Q: What does transition-state theory on optB88-vdW//r²SCAN+rVV10 give for the reaction O-[C3H9Si]* + Ru(EtCp)2 → O-Ru(EtCp)* + [C3H9Si]EtCp (Ru(EtCp)2 = bis(ethylcyclopentadienyl)ruthenium) at a full inhibitor layer of (dimethylamino)trimethylsilane (bound by SiMe3(NMe2) + H* → SiC3H9* + C2H7N; 2.8 per nm²), less one molecule per cell, on Cu2O(100) with 5.6 bridging OH per nm² (a model of copper's native oxide) (1.43 nm² cell, gas at 10 Pa) (remark: not checked against measurements; from a constrained structure, not a true saddle; with estimated vibrations)?
A: The lg(k/s⁻¹) for the reaction starting from the adsorbed state, 250 °C is -36.5.

Q: What does PBEsol ΔSCF on r²SCAN+rVV10 geometries give for an O atom (in C3H6O; bonded to C, and to Si of the surface) of reacted acetone (turned into C4H9O (with CH3 from the slab, on Si)) on silylated SiO₂ (α-cristobalite, (101) face) with 2.4 –OSi(CH₃)₃ and 2.4 residual OH per nm² (adsorption density 0.61 nm⁻²) (remark: not checked against measurements; one of several forms of this termination; other products may be lower)?
A: The core-level O 1s binding-energy shift (relative to O bonded to C in gaseous acetone) is -1.55 eV.

Task: estimate the ωB97X-D3(BJ) result for gaseous CF3OO⁻ (singlet, anion of: trifluoromethylperoxyl radical).
Answer: C–F bond length 1.365 Å, C–O bond length 1.300 Å and O-O internuclear distance 1.479 Å

Q: What does scalar-relativistic MP2 give for an isolated pair of neutral Ca and Sc atoms (lowest electronic state found, relative to the separate atoms) (remark: not checked against measurements; less sure, as one determinant describes the pair poorly)?
A: The energy relative to the separated atoms at R = 0.6 Å is 539.5 eV, the energy relative to the separated atoms at R = 2 Å is 3.697 eV and the energy relative to the separated atoms at R = 2.2 Å is 2.902 eV.

Task: estimate the harmonic transition-state theory on RPBE//rev-vdW-DF2 result for the surface reaction Al(N(CH₃)₂)F(ads) → AlF(ads) + N(CH₃)₂(ads) on aluminum-terminated RuAl(100).
Answer: log10(k1/s⁻¹), forward step, T = 200 °C 3.4, log10(k1/s⁻¹), forward step, T = 300 °C 5.2, log10(k1/s⁻¹), forward step, T = 400 °C 6.5 and log₁₀(k_−1/s⁻¹), reverse step, per site with θ = 1 for each reacting adsorbate, T = 300 °C 9.5

Q: What does HISS give for O_i point defect near the interface of a-HfO₂ on a-InGaZn₄O₇ (host a-HfO₂, depth from interface 1: 1.2 Å, bonded neighbors: 2 O at q = +2, 2 Hf and 1 Zn at q = -2) (remark: one site in one model; the defect moves or rebonds away from this site; its depth differs with its charge; the same calculation in HSE06 missed its lab check)?
A: The thermodynamic charge-state transition energy (+2/0) measured from the valence band top of amorphous InGaZn₄O₇ is 1.43 eV.

Q: What does HISS give for pseudomorphically strained AlAs layer on GaAs(001) (interface-1) (remark: the same calculation in HSE06 missed its lab check)?
A: The valence band offset (VBM of GaAs less that of AlAs) is 0.56 eV.

Task: estimate the r²SCAN+rVV10 result for the band of the Si-Si stretch of SiH2 bonded to two Si (mixed with the Si-Si stretch of SiH3 bonded to Si; motion of the slab's own bonds; one mode per cell) at the reacting site after the step Si2H6(g) → Si2H5* + H* (at an adatom and the nearest rest atom (bare Si and bare Si)) on clean Si(111)-2×2 with adatoms (supercell cross-section 1.5 nm²) (remark: the product may have lower forms).
Answer: harmonic wavenumber 468 cm^-1

Task: estimate the transition-state theory on rev-vdW-DF2//r²SCAN+rVV10 result for the reaction Ge-H* + SiH2Cl2 → Ge-SiH2Cl* + HCl on 2×1 reconstruction of the Si₀.₅Ge₀.₅ (100) surface terminated with one hydrogen per dimerized atom (1.22 nm² supercell, gas pressure 10 Pa) (remark: this method missed its lab check on sticking probabilities; one random arrangement of the alloy; with estimated vibrations).
Answer: log10 of the site-normalized net reaction rate in s⁻¹ at 150 °C, with competing channels neglected -14.7, log10 of the site-normalized net reaction rate in s⁻¹ at 250 °C, with competing channels neglected -11.8, log10 of the site-normalized net reaction rate in s⁻¹ at 350 °C, with competing channels neglected -9.8 and log10 of the site-normalized net reaction rate in s⁻¹ at 450 °C, with competing channels neglected -8.3

Task: estimate the RPBE//rev-vdW-DF2 result for the decomposition of adsorbed SiI₃OC(CH₃)(CHC(CH₃)(O)) to adsorbed acetylacetonate and adsorbed SiI₃ on the silicon-terminated (011) face of RhSi in the MnP structure (indexed with b < a < c) (acac: acetylacetonate) (remark: a lower, chelated state may have been missed; only an estimate, as no saddle converged; a reactant or product has no intact minimum; further bonds break past the saddle).
Answer: activation barrier relative to the adsorbed reactant 0.43 eV

Q: What does r²SCAN+rVV10 give for polar o-HfO₂ with 12.5% of the cations replaced by Sn (zero stress, single Hf₂₈Sn₄O₆₄ SQS, homogeneous polarization switching via the tetragonal phase) (remark: the tetragonal structure is no minimum here, so the path may pass by others)?
A: The cell volume per cation at the saddle point is 33.31 Å3 and the calculated band gap (at the transition state) is 4.3 eV.

Q: What does DFT-HSE06 give for the P_Si–Hᵢ pair in β-silicon nitride in P6₃/m (charge +1, spin 1/2, about C1 symmetry, nucleus: N with 3 Si at 1.73 to 1.75 Å, 2.41 Å from the atom with the most spin) (remark: this charge is never the stable one)?
A: The ¹⁴N HFC principal value Aii (lowest in magnitude) is 2.79 MHz, the principal component of A(¹⁴N) with the second-largest magnitude is 2.81 MHz, the ¹⁴N hyperfine A-tensor eigenvalue with the largest absolute value is 11.3 MHz and the part of the ¹⁴N hyperfine constant a_iso due to core-electron spin polarization is -2.59 MHz.